With DFT (PBEsol), we obtain for the (010) surface plane of In2Ga3P4As (Cm, #8) (6.0 Å film) a specific surface energy of 0.77 J m-2.
With HISS, we obtain for a magnesium dopant on a palladium site (Mg_{Pd}) (site 2 of 2) in D022 NbPd3 (1 in 27) a DOS near EF (about ±0.4 eV) of 0.376 states/eV per atom.